Simulation summary

[r2SCAN] amorphous In-Ga oxide (In:Ga = 1:1), O atom (bonded to 2 In and 1 Ga; 3.11 Å from the defect) at an O vacancy holding one H (charge +1; as H on metal; the missing O was bonded to 4 In; nearest metals In at 2.2 Å, In at 2.3 Å, In at 2.4 Å, In at 2.5 Å and In at 3.7 Å) (remark: such values missed their lab check; a learned potential made the glass): ¹⁷O quadrupolar coupling constant C_Q = 6.04 MHz, ηQ = 0.35
[HSE06 on r2SCAN geometries] amorphous In-Ga-O with In:Ga = 3:1, O atom (bonded to 3 In; 2.65 Å from the defect) at interstitial H (charge -1; as a hydroxyl; nearest metals In at 2.6 Å, In at 2.6 Å, In at 3.2 Å, Ga at 3.2 Å and In at 3.3 Å) (remark: such values missed their lab check; a learned potential made the glass; it may ionize in a larger cell; metals trap two of the electrons, and in HSE06 such forms are almost never as stable as charge +1): ¹⁷O quadrupolar coupling constant C_Q = 3.18 MHz
[r2SCAN] underdense amorphous InGaZnO4 of density 5.24 g/cm³, O atom (bonded to 2 Ga and 1 Zn; 3.49 Å from the defect) at interstitial H (charge -1; as H on metal; nearest metals Zn at 1.7 Å, Zn at 1.8 Å, Zn at 2.9 Å, In at 3.0 Å and Ga at 3.6 Å) (remark: such values missed their lab check; a learned potential made the glass; usually not the lowest form at this charge; includes a lasting rearrangement of the glass): ¹⁷O quadrupolar coupling constant C_Q = 5.12 MHz, ηQ = 0.57
[HSE06 on r2SCAN geometries] amorphous In-Zn-O with In:Zn = 1:2, O atom (bonded to 1 In and 3 Zn; 3.74 Å from the defect) at interstitial H (charge -1; as a hydroxyl; nearest metals Zn at 2.5 Å, Zn at 2.5 Å, Zn at 2.6 Å, Zn at 2.6 Å and In at 2.7 Å) (remark: such values missed their lab check; a learned potential made the glass; it may ionize in a larger cell; metals trap two of the electrons, and in HSE06 such forms are almost never as stable as charge +1): ¹⁷O quadrupolar coupling constant C_Q = -3.51 MHz
[LAK on r2SCAN geometries] amorphous 5:1:3 indium-gallium-zinc oxide, O atom (neighbours Zn at 1.88 Å (which has 4 O), Zn at 1.91 Å (4 O), In at 2.07 Å (5 O); 3.73 Å from the defect) at an O vacancy (charge 0; the missing O was bonded to 3 In; nearest metals In at 2.0 Å, Zn at 2.2 Å, In at 2.4 Å, In at 2.5 Å and In at 2.9 Å) (remark: such values missed their lab check; a learned potential made the glass; the structure isn't a minimum in HSE06; it may ionize in a larger cell): ¹⁷O quadrupolar coupling constant C_Q = 4.00 MHz, ηQ = 0.73
[LAK on r2SCAN geometries] amorphous 1:3:2 indium-gallium-zinc oxide, O atom (bonded to 1 In and 3 Zn; 3.34 Å from the defect) at interstitial H (charge -1; as H on metal; nearest metals Zn at 1.7 Å, In at 1.8 Å, Ga at 2.8 Å, In at 3.2 Å and Zn at 3.2 Å) (remark: such values missed their lab check; a learned potential made the glass; the structure isn't a minimum in HSE06; usually not the lowest form at this charge): ¹⁷O quadrupolar coupling constant C_Q = 1.59 MHz
[LAK on r2SCAN geometries] amorphous 3:1:1 indium-gallium-zinc oxide, O atom (bonded to 4 In; 2.73 Å from the defect) at an O vacancy holding two H (charge 0; as two H on metals; the missing O was bonded to 1 In and 3 Zn; nearest metals Zn at 1.9 Å, Zn at 2.1 Å, In at 2.1 Å, Zn at 2.8 Å and Zn at 3.3 Å) (remark: such values missed their lab check; a learned potential made the glass; the sign means little, as η is near 1): ¹⁷O quadrupolar coupling constant C_Q = -2.86 MHz
[HSE06 on r2SCAN geometries] amorphous In-Ga-Zn oxide (In:Ga:Zn = 2:1:3), O atom (bonded to 1 Ga and 2 Zn; to 1 Ga and 3 Zn without the defect; 3.01 Å from the defect) at an O vacancy (charge +2; the missing O was bonded to 2 In, 1 Ga and 1 Zn; nearest metals In at 2.4 Å, In at 2.5 Å, Zn at 2.6 Å, Ga at 2.8 Å and Zn at 2.9 Å) (remark: such values missed their lab check; a learned potential made the glass): ¹⁷O quadrupolar coupling constant C_Q = 4.07 MHz
[HSE06 on r2SCAN geometries] amorphous In-Ga-Zn oxide (In:Ga:Zn = 5:1:6), O atom (bonded to 2 In, 1 Ga and 1 Zn; 3.97 Å from the defect) at an O vacancy holding two H (charge 0; as two H on metals; the missing O was bonded to 1 In and 3 Zn; nearest metals Zn at 1.9 Å, Zn at 1.9 Å, In at 2.1 Å, Zn at 2.2 Å and In at 3.6 Å) (remark: such values missed their lab check; a learned potential made the glass): ¹⁷O quadrupolar coupling constant C_Q = 3.45 MHz
[LAK on r2SCAN geometries] amorphous 1:1:2 indium-gallium-zinc oxide, O atom (bonded to 1 Ga and 3 Zn; to 1 Ga and 2 Zn without the defect; 2.60 Å from the defect) at interstitial H (charge -1; as H on metal; nearest metals Zn at 1.7 Å, In at 1.9 Å, Ga at 2.9 Å, Zn at 3.4 Å and Zn at 3.5 Å) (remark: such values missed their lab check; a learned potential made the glass; usually not the lowest form at this charge): ¹⁷O quadrupolar coupling constant C_Q = -2.40 MHz
[HSE06 on r2SCAN geometries] amorphous In-Ga-Zn oxide (In:Ga:Zn = 1:1:4), O atom (bonded to 1 Ga and 3 Zn; 3.27 Å from the defect) at an O vacancy (charge +2; the missing O was bonded to 1 In and 3 Zn; nearest metals Zn at 2.0 Å, Zn at 2.3 Å, In at 2.4 Å, Zn at 2.6 Å and Zn at 3.3 Å) (remark: such values missed their lab check; a learned potential made the glass; the sign means little, as η is near 1): ¹⁷O quadrupolar coupling constant C_Q = -2.91 MHz
[r2SCAN] amorphous In-Zn oxide (In:Zn = 1:5), O atom (neighbours Zn at 1.99 Å (which has 4 O), Zn at 2.01 Å (3 O), Zn at 2.05 Å (4 O), In at 2.12 Å (5 O); 2.96 Å from the defect) at an O vacancy holding one H (charge -1; as H on metal; the missing O was bonded to 4 Zn; nearest metals Zn at 1.8 Å, Zn at 1.9 Å, Zn at 2.1 Å, Zn at 2.7 Å and Zn at 3.1 Å) (remark: such values missed their lab check; a learned potential made the glass; it may ionize in a larger cell; metals trap two of the electrons, and in HSE06 such forms are almost never as stable as charge +1; the sign means little, as η is near 1): ¹⁷O quadrupolar coupling constant C_Q = -0.97 MHz, ηQ = 0.99